DFT results

r²SCAN gives the (0001) face of Ba3Ta2O8 (#166) (Ba-terminated, with 3 O beneath) a surface relaxation Δz of the outer Ba atoms (relative to the slab center, outward positive) of -0.19 Å.

r²SCAN predicts that the (0001) face of Y5Si3 (#193) (terminated by a half-occupied layer of Y, with Y3Si3 beneath) has a surface relaxation Δz of the outer Y atoms (relative to the slab center, outward positive) of -0.16 Å.